At the PBE level, Ag substituting for Co in CoNiSi4 in R-3m (1 in 4) shows a cell length a of 3.872 Å, a length of lattice vector c of 18.95 Å, an avg. dopant–NN distance (8 neighbors) of 2.512 Å and a ΔV_atom/V_atom of 5.222 %.
According to HSE06@PBE, the ordered In0.5Al0.5Sb (11-20) surface in #160 (11.1 Å thin film) has a calculated minimum vertical band gap of 1.310 eV.
At the PBE level, neutral In on the Al site in ordered In0.6Al0.4P in #44 (30-atom cell, chemical potentials of the pure elements) shows a formation energy of 0.8 eV.
At the rev-vdW-DF2 level, AlSb in #119 shows a density of states N(E) averaged over approximately E_F ± 0.2 eV of 0.386 states/eV per atom and a ⟨v_F⟩ of 11.67 10⁵ m/s.
According to PBE0@PBE, a sheet of ordered Sn0.5Ge0.5S in #26 (4-layer) (remark: doubtful) has an IP of 5.5 eV.
At the LDA level, a neutral vacant O site (next to 2 Sc) in Ba2ScTaO6 in #123 (30-atom cell, chemical potentials of the pure elements) (remark: doubtful: it includes the strain energy of another functional's geometry) shows a formation energy of 6.2 eV.
According to r²SCAN, B substituting for C (next to 6 Zr) in Zr3TiC4 in Pm-3m (1 in 16) has a density of states N(E) averaged over approximately E_F ± 0.4 eV of 0.166 states/eV per atom.
At the revPBE level, Ru in Fm-3m shows a density of states N(E) averaged over approximately E_F ± 0.2 eV of 1.115 states/eV per atom and a ⟨v_F⟩ of 6.634 10⁵ m/s.